{"compound": "HfTa2Mn3", "space_group": "I4/mmm", "system": "I4/mmm order with 67% unlike pairs", "method": "MACE-MPA-0 (machine-learned potential)", "modulus of rigidity (Hill average) [GPa]": 107.0, "polycrystalline Young's modulus (Hill) [GPa]": 275.7, "highest zone-center phonon frequency of the computed cell [1/cm]": 253.6, "energy per atom referenced to the P4/mmm atomic arrangement [meV atom⁻¹]": 4.234, "ν (Hill average)": 0.289, "aggregate compressional wave velocity V_P [km s⁻¹]": 5.213}
{"compound": "Ba2Pt4GeSb3", "space_group": "P-4m2", "system": "(110) plane strained biaxially by +2.4%", "method": "MACE-MPA-0 (machine-learned potential)", "mean atomic volume [Å^3/atom]": 24.4}
{"compound": "MnCu14Sn", "space_group": "P4/mmm", "system": "on the lattice of MnNi14Sn", "method": "HSE06 hybrid DFT", "N(E) within ~0.4 eV of E_F [states/eV per atom]": 0.210, "DOS spin polarization near E_F [%]": -0.81, "maximum site-projected spin moment [μ_B]": 4.253}
{"compound": "Co4PtNi", "space_group": "P-6m2", "method": "r²SCAN+SOC", "N(E) within ~0.2 eV of E_F [states/eV per atom]": 0.593, "maximum site-projected spin moment [μ_B]": 1.952, "maximum on-site orbital magnetic moment (absolute value) [μ_B]": 0.077}
{"compound": "YbMn2Sn2", "space_group": "I4/mmm", "method": "MACE-MPA-0 (machine-learned potential)", "remark": "not the ground state; without LO-TO splitting", "highest-frequency Γ mode without LO–TO splitting [1/cm]": 182}
{"compound": "Ba4Zn6TlCdSn8", "space_group": "I-42m", "method": "PET-OMat-S (machine-learned potential)", "lowest zone-centre optic mode frequency (negative when imaginary) [1/cm]": 29.82}
{"compound": "NiRu4Al5", "space_group": "P3m1", "method": "DFT (PBEsol)", "formation energy per atom [eV per atom]": -0.21}
{"compound": "Sr2Mo2CP2", "space_group": "C2/m", "system": "(100) plane strained biaxially by -1%", "method": "MACE-MPA-0 (machine-learned potential)", "energy difference ΔE with respect to the unstrained lattice [meV atom⁻¹]": 1.629, "mean biaxial stress (tension positive) [GPa]": -1.331}
{"compound": "Hg7Al", "space_group": "Fm-3m", "method": "PBEsol+D3(BJ)-ATM", "incompressibility [GPa]": 61}
{"compound": "Cd4ZnSTe4", "space_group": "Cm", "method": "Stillinger-Weber (force field)", "mean atomic volume [Å^3/atom]": 30.8}
{"compound": "Be3Zn3S4Te2", "space_group": "P3m1", "system": "-0.75% biaxial strain in the (0001) plane", "method": "r2SCAN meta-GGA", "mean atomic volume [Å^3/atom]": 19.5}
{"compound": "MnPtPd2", "space_group": "P4/mmm", "method": "optB88-vdW", "net magnetization [μ_B/atom]": 1.05}